First-principles data

Crystal	Space group	Case	Functional	Remark	Result
α-quartz silicon(IV) oxide	P3₂21	substitutional Cd on the Si site, in its lowest form at each charge	HSE06	not checked against measurements	(-/2-) level relative to the valence band maximum 3.14 eV; pressure derivative of the (-1/-2) level position above the valence-band maximum -19 meV/GPa; d(EC − ET)/dp, -1/-2 level 124 meV/GPa
beta-carborundum	-	Mo in an interstitial position	G0W0 from r2SCAN + r2SCAN relaxation energies	a lower state may be missing; less sure for a partly filled d or f shell; a charge may not be stable; an unsure finite-size correction; not converged with the cell's size; not checked against measurements	(4+/3+) level relative to the valence band maximum 0.08 eV
in-plane V_O–V_O complex in freestanding single-layer SnO	-	-	HSE06	such values missed their lab check	(-/2-) level relative to the valence band maximum 3.29 eV; (-/2-) level's depth below the conduction band minimum 0.70 eV; (-1/-2) charge transition level relative to the vacuum level -2.81 eV
m-hafnium(IV) oxide	-	complex formed by N in an interstitial position and H in an interstitial position, net spin 0 μB at charge +2 and 1 μB at charge +1, in a metastable form at charge +2	HSE06	one charge is never the lowest (negative U)	(2+/+) level relative to the valence band maximum 1.94 eV; (2+/+) level's depth below the conduction band minimum 3.78 eV
corundum (aluminum(III) oxide)	-	As in an interstitial position	G0W0 from r2SCAN + r2SCAN relaxation energies	a lower state may be missing; the guest may have taken a host atom's site; an unsure finite-size correction; the host's gap may be too narrow; not converged with the cell's size; not checked against measurements	(5+/3+) level relative to the valence band maximum 2.53 eV
O at an interstitial site in low-density amorphous InGaZnO₄, ρ = 5.24 g cm⁻³	-	at a site where it rests at charge 0 as a peroxide ion, with O bonded to Ga at 1.93 Å, Zn at 2.25 Å, In at 2.48 Å, and O bonded to Zn at 2.11 Å, In at 2.15 Å, Zn at 2.38 Å	HSE06	a learned potential made the glass; not checked against measurements, and a related check on crystals missed; one site in one model	(0/2-) level relative to the valence band maximum 1.50 eV
single Au adatom on a freestanding 1T-ZrS₂ monolayer	-	-	r2SCAN+rVV10 with spin–orbit coupling	a shallow level, mostly set by the cell's size; depends on the cell's size; such values missed their lab check	(+/0) level relative to the valence band maximum 1.28 eV; donor ionization energy (+/0) 0.22 eV; (+1/0) charge transition level relative to the vacuum level -5.48 eV
Ag-for-B substitution in a suspended h-BN monolayer	-	-	dielectric-dependent range-separated hybrid r2SCAN	such values missed their lab check	(+/0) level relative to the valence band maximum 0.90 eV; (+1/0) charge transition level relative to the vacuum level -6.95 eV; acceptor ionization energy (0/-) 4.50 eV; (0/-1) charge transition level relative to the vacuum level -3.35 eV; (-/2-) level relative to the valence band maximum 6.94 eV; (-1/-2) charge transition level relative to the vacuum level -0.90 eV
magnesium monoxide (MgO)	-	substitutional Zr on the Mg site, in its lowest form at each charge	DD-r2SCAN	not checked against measurements	(2+/+) level relative to the valence band maximum 5.96 eV; pressure derivative of the (+2/+1) level position above the valence-band maximum -4 meV/GPa; d(EC − ET)/dp, +2/+1 level 69 meV/GPa
Cr_Mo defect in a free-standing 2H-MoSe₂ monolayer	-	-	rev-vdW-DF2	its spin or shape changed in this method; such values missed their lab check	acceptor ionization energy (0/-) 1.54 eV; (0/-) level's depth below the conduction band minimum -0.05 eV; (0/-1) charge transition level relative to the vacuum level -3.99 eV; (-/2-) level relative to the valence band maximum 2.38 eV; (-/2-) level's depth below the conduction band minimum -0.89 eV; (-1/-2) charge transition level relative to the vacuum level -3.15 eV
O interstitial in 4:1:1 (In:Ga:Zn) amorphous In-Ga-Zn oxide	-	at a site where it rests at charge 0 as a peroxide ion, with O bonded to In at 2.21 Å, In at 2.24 Å, and O bonded to In at 2.16 Å, In at 2.19 Å, In at 2.36 Å	HSE06 (relaxed in HSE06)	a learned potential made the glass; not checked against measurements, and a related check on crystals missed; one site in one model	(0/2-) level relative to the valence band maximum 1.58 eV
magnesium aluminium oxide spinel	Fd3̄m	substitutional As on the Al site	G0W0 from r2SCAN + r2SCAN relaxation energies	an unsure finite-size correction; a charge may not be stable; the host's gap may be too narrow; not converged with the cell's size; not checked against measurements	(2-/3-) level relative to the valence band maximum 7.61 eV; (3-/4-) level relative to the valence band maximum 7.70 eV
N_O in amorphous In-Ga-Zn-O (In:Ga:Zn = 1:2:1)	-	at an O site originally bonded to Zn at 1.87 Å, Zn at 1.91 Å, In at 1.99 Å	HSE06 (relaxed in HSE06)	a learned potential made the glass; not checked against measurements, and a related check on crystals missed; one site in one model; includes a lasting rearrangement of the glass	(+/-) level relative to the valence band maximum 2.01 eV
α-diarsenic tritelluride	-	substitutional C on the As site, on the 4i site with 3 Te neighbours at a mean 2.67 Å	G0W0 from r2SCAN + r2SCAN+rVV10 relaxation energies	a lower state may be missing; spin-orbit coupling matters here, and is left out; not converged with the cell's size; not checked against measurements	(+/0) level relative to the valence band maximum 0.50 eV
hafnium zirconate (HfZrO₄)	Cmmm	substitutional Ge on the Zr site	r2SCAN with HSE06 band edges	the host's gap may be too narrow	(0/2-) level relative to the valence band maximum 3.91 eV; (0/2-) level's depth below the conduction band minimum 1.39 eV
β-trisilicon tetranitride	P6₃/m	complex formed by a N-site vacancy and substitutional Ge on the Si site, on the N site with 3 Si neighbours at a mean 1.73 Å, net spin 0 μB at charge +1 and 1 μB at charge 0, in a metastable form at charge +1	DD-r2SCAN	-	(+/0) level relative to the valence band maximum 3.12 eV; donor ionization energy (+/0) 3.83 eV